InGa3Al2N6 (P-4m2) was studied in DFT (PBEsol), where its compression modulus equals 182 GPa.

Within MACE-MPA-0 (machine-learned potential), TlSrKCl₆ (#149) is found to have a compression modulus of 17 GPa.

AlFe₂La (#166) was studied in DFT (PBEsol), where its compression modulus equals 88 GPa.

Within DFT (r2SCAN), Zr4Si2CN (P-3m1) is found to have a compression modulus of 166 GPa.